DFT results

GGA-PBE gives Sn3Pd2NiDy3 in P-62m a density of 9.67 g/cm³, an energy above competing phases of -20 meV/atom and a states at Fermi level of 0.35 per eV per atom.
a test of r2SCAN+U's magnetic order (no splitting calculated) gives MnTeO4 in I41md a mean altermagnetic splitting in HSE06 of 0.000 eV.